Calculated properties

1. orthorhombic Nd2RuC4 [Ibam]: r2SCAN volume 15 Å³ per atom
2. tetragonal Nb4W5 [I4/mmm]: r2SCAN volume 17 Å³ per atom
3. CaCdGe [P-62m]: rev-vdW-DF2 volume 23 Å³ per atom
4. tetragonal CaMg4Ag2 [P42/mnm]: r2SCAN volume 23 Å³ per atom